Computed values

crystal; system; method; remark; result
amorphous In-Zn-O with In:Zn = 1:2; "O atom (bonded to 2 In and 2 Zn; 3.29 Å from the defect) at an O vacancy (charge 0; the missing O was bonded to 2 In and 2 Zn; nearest metals In at 1.7 Å, Zn at 2.1 Å, Zn at 2.4 Å, In at 2.6 Å and Zn at 3.2 Å)"; r2SCAN meta-GGA; "such values missed their lab check; a learned potential made the glass; it may ionize in a larger cell"; "nuclear quadrupole coupling constant C_Q of ¹⁷O 2.04 MHz; EFG asymmetry parameter η 0.46"
hydroxyl-covered monoclinic HfO2(001) with a bridging OH density of 7.6 × 10¹⁴ cm⁻²; "C atom (in C7H12HfNO; bonded to 3 H and N; one of 2 alike) of the adsorbed product of the step O-Hf(C5H5)(NMe2)2* + H2O → O-Hf(C5H5)(NMe2)(OH)* + HNMe2 (earlier: HfCp(NMe2)3 binds at O-H and loses NMe2 as HNMe2), coverage 0.95 × 10¹⁴ cm⁻²"; r²SCAN ΔSCF on r²SCAN+rVV10 geometries; "its lab check passed, but had no case like this; the product may have lower forms"; binding energy E_b of the carbon 1s level with respect to the vacuum level of the surface without adsorbates (calibrated to one measured line) 290.37 eV
non-crystalline In–Ga–Zn oxide with [In]:[Ga]:[Zn] = 1:4:1; O atom (bonded to 1 In and 2 Ga at 1.83 to 2.16 Å), non-defective cell, melt-quench realization 7; HSE06 on r²SCAN geometries; "such values missed their lab check; a learned potential made the glass"; nuclear quadrupole coupling constant C_Q of ¹⁷O 4.91 MHz
the aqueous cleavage of the Si-O bond of Si(OSi(OH)3)F2-OSi(OH)3 (a cluster model of SiO2) by water (helped by H3PO4); 3 further explicit waters, etchant at 1 mol/L, associative path; LC-ωPBE-D3(BJ)/SMD//B3LYP-D4; "this method missed its lab check; the change with temperature is unreliable"; "log₁₀(k_TST/s⁻¹) per bond (80 °C, [etchant] = 1 M) 3.9; log₁₀(k_TST/s⁻¹) per bond (160 °C, [etchant] = 1 M) 3.2"
Nb_1 on Rh(110); -; DFT (PBEsol); -; "adatom–Rh bond length (shortest) at the lowest-barrier diffusion transition state 2.33 Å; adatom z coordinate at the saddle point of the easiest hop, with the clean surface's topmost atom at z = 0 1.02 Å; Bader charge at the transition state of the lowest-barrier hop 1.06 e; absolute value of the Hirshfeld-projected spin moment on the adatom, easiest-hop TS 0.00 μ_B"
amorphous-phase Zr2Al2O7; one N2 molecule, at one cell's bottleneck, in a ring of 3 Al, 2 Zr and 5 O atoms, centred 0.52 Å from the nearest atom of the undisturbed glass, closest contact N to O 2.16 Å; rev-vdW-DF2 on r²SCAN+rVV10 geometries; "not checked against measurements; a learned potential made the glass; bonds of the glass change; for the intact gas, which may also react with the glass"; "energy barrier for permeation from the gas phase to the highest saddle point on the most favourable path through the glass 4.36 eV; E_a for diffusion (highest transition state on the easiest route through the glass vs. the most stable site) 3.32 eV"
first transition state (TS1) along the pathway by which HF breaks the In–As bond of In(OH)2(H2O)-AsH2 (a cluster representing InAs) in water; "6 further explicit waters, etchant at 1 mol/L, a path on which the metal first binds the new group; at this point: H transfer"; B3LYP-D4/C-PCM; -; "In–As_LG distance (LG: leaving group) 2.605 Å; abs(ν_imag) 467 1/cm"
non-crystalline In–Ga–Zn oxide with [In]:[Ga]:[Zn] = 2:1:1; "O atom (bonded to 3 In and 1 Zn; 3.45 Å from the defect) at an O vacancy (charge 0; the missing O was bonded to 3 In and 1 Zn; nearest metals Zn at 1.5 Å, In at 2.1 Å, In at 2.1 Å, In at 2.6 Å and In at 3.5 Å)"; r2SCAN meta-GGA; "such values missed their lab check; a learned potential made the glass; it may ionize in a larger cell"; "nuclear quadrupole coupling constant C_Q of ¹⁷O 2.46 MHz; EFG asymmetry parameter η 0.39"
bond scission of adsorbed CH3CH(CH2)OH that gives CH3C(CH2)OH* and H* on tungsten (110); -; harmonic transition-state theory on r²SCAN+rVV10//rev-vdW-DF2; the same calculation in rev-vdW-DF2 missed its lab check on barriers; "log10 of the forward rate coefficient in s⁻¹ at 200 °C 12.2; log10 of the forward rate coefficient in s⁻¹ at 300 °C 12.2; log10 of the forward rate coefficient in s⁻¹ at 400 °C 12.2; log10 of the reverse rate coefficient in s⁻¹ per surface site at 300 °C, for unit coverages of the reacting species 4.0"
superlattice of alternating (001) layers of perovskite BaTiO3 and CaTiO3; 1 and 1 cation planes in turn, stress-free, space group Pmm2, pseudocubic axes a ≤ b, single domain at 0 K and fixed strain; DFT (PBEsol); "the same calculation in r2SCAN+rVV10 missed its lab check; the cell is polar, so this may be a frozen ferroelectric's response; its symmetry isn't settled"; "Tr(ε_static)/3 78.3; static dielectric constant perpendicular to the layers 110; static k-value in the a direction 101; static ε_r along b 24.0; static dielectric constant along c 110"
reaction Zr(N(CH3)2)3(Cp)* → Zr(CH3NCH2)(N(CH3)2)2(Cp)* + H* on Al-terminated D023-ZrAl3(110); -; RPBE//rev-vdW-DF2; the reactant is unbound in this method, so this means little; activation energy (E_a) relative to the adsorbed reactant state 1.06 eV
clean anatase TiO2(101); "Cl atom (in ClH2Si; bonded to Si, and to Ti of the surface) of reacted SiH2Cl2 (split into ClH2Si (on O and Ti) and Cl (on Ti)), coverage 0.86 × 10¹⁴ cm⁻²"; r²SCAN on r²SCAN+rVV10 geometries; other products may be lower; "net Bader charge of the chlorine atom in the ground state -0.75 e; Bader charge on core-ionised Cl, counting the hole's positive charge 0.01 e; ΔN_Bader of the adsorbate (core-hole state minus ground state, overestimates charge transfer) 0.17"
amorphous SiO2 on amorphous InGaZnO4 (model 2); "Si atom (bonded to 4 O at 1.60 to 1.64 Å; 3.4 Å from the defect's centre; 1.2 Å into the amorphous SiO2 from the interface) at an O vacancy (charge 0; 2.9 Å into the amorphous SiO2 from the interface) in a stack"; PBEsol ΔSCF on HSE06 geometries; "atoms' shifts narrowly missed their lab check; one small model of the interface; includes a wider rearrangement of the stack; atoms move off their sites; the carrier is trapped on other atoms nearby; the frozen core made Si's shifts 12% too large in test molecules"; "Si 2p binding energy shift relative to the average inside the defect-free amorphous SiO2 -0.46 eV; initial-state contribution to the Si 2p core-level shift relative to the mean line position inside defect-free amorphous SiO2 -0.16 eV; final-state shift ΔE_FS(Si 2p) vs. the mean line inside a-SiO2 without the defect -0.30 eV"
non-crystalline In–Ga–Zn oxide with [In]:[Ga]:[Zn] = 1:1:2; "O atom (bonded to 1 In, 1 Ga and 2 Zn; 3.34 Å from the defect) at an O vacancy with one H 4.8 Å away (charge -1; as H on metal; the missing O was bonded to 1 In and 2 Zn; the metals nearest to the vacant site are In at 1.4 Å, Zn at 2.0 Å, Zn at 2.5 Å, Zn at 3.1 Å and Zn at 3.3 Å)"; r2SCAN meta-GGA; "not checked against measurements; a learned potential made the glass; metals trap two of the electrons, and in HSE06 such forms are almost never as stable as charge +1; without the cell's charged background, about 0.2 eV higher per unit of positive charge; with the core hole its sign may differ"; "initial-state O 1s binding energy relative to the average for oxygen in the defect-free film 0.04 eV; initial-state oxygen 1s core-electron binding energy minus that of the same atom without the defect -0.19 eV"
non-crystalline In–Ga–Zn oxide with [In]:[Ga]:[Zn] = 1:3:6; "O atom (bonded to 1 In and 3 Zn; 3.39 Å from the defect) at an O vacancy holding one H (charge +1; as H on metal; the missing O was bonded to 1 Ga and 3 Zn; nearest metals Ga at 1.7 Å, Zn at 2.0 Å, Zn at 2.1 Å, Zn at 2.6 Å and Zn at 3.4 Å)"; LAK on r²SCAN geometries; "such values missed their lab check; a learned potential made the glass"; nuclear quadrupole coupling constant C_Q of ¹⁷O 0.84 MHz
the reactant complex of the gas-phase protolysis Ir(EtCp)(CO)2 + HCl → IrCl(CO)2 + EtCpH; "singlet; EtCpH: 1-ethylcyclopentadiene"; r²SCAN-D4//ωB97X-D3(BJ); not checked against measurements; relative enthalpy at 298 K (vs. separated reactants) -31.9 kJ mol⁻¹